Computed values

Task: estimate the rev-vdW-DF2 result for the Al-terminated Al₃Ta(110) slab with Ga substituted at one Al site 5.3 Å below the surface (remark: this method missed its lab check on pure metals).
Answer: energy change on replacing one aluminum atom with gallium drawn from gaseous GaH₃ less 3/2 H₂, the removed atom going to solid aluminum -1.29 eV

Task: estimate the DFT-r2SCAN result for an In atom (bonded to 5 O; 3.36 Å from the defect) at interstitial H (charge +1; as a hydroxyl; nearest metals Ga at 2.3 Å, Zn at 2.5 Å, In at 2.7 Å, Ga at 2.7 Å and Zn at 2.8 Å) in amorphous In-Ga-Zn-O (In:Ga:Zn = 2:1:1) (remark: not checked against measurements; a learned potential made the glass; without the cell's charged background, about 0.2 eV higher per unit of positive charge; with the core hole its sign may differ).
Answer: In 1s binding energy shift without final-state effects, relative to the In average in the defect-free film -0.08 eV and defect-induced initial-state shift in the In 1s binding energy of the same atom 0.03 eV

Task: estimate the transition-state theory on r2SCAN+rVV10 result for MoO2Cl2 adsorbed on a full inhibitor layer of acetic acid (bound by AcOH + OH* → C2H3O2* + H2O; 6.7 per nm²) on amorphous HfO2 with 6.7 OH per nm² (1.19 nm² cell, gas at 10 Pa) (remark: not checked against measurements; one patch of a glass that a learned potential made; with estimated vibrations).
Answer: lg θ_eq for molecular adsorption at 400 °C, with no reactions considered -6.0

Task: estimate the DFT-r2SCAN result for an O atom (bonded to 1 In, 1 Ga and 1 Zn; 3.26 Å from the defect) at interstitial H (charge -1; as a hydroxyl; nearest metals Zn at 2.6 Å, In at 2.8 Å, Ga at 2.9 Å, Ga at 2.9 Å and In at 3.1 Å) in a-InGaZnO₄ at a low density of 5.53 g/cm³ (remark: not checked against measurements; a learned potential made the glass; it may ionize in a larger cell; metals trap two of the electrons, and in HSE06 such forms are almost never as stable as charge +1; without the cell's charged background, about 0.2 eV higher per unit of positive charge; with the core hole its sign may differ).
Answer: O 1s binding energy shift without final-state effects, relative to the O average in the defect-free film 0.12 eV and defect-induced initial-state shift in the O 1s binding energy of the same atom 0.04 eV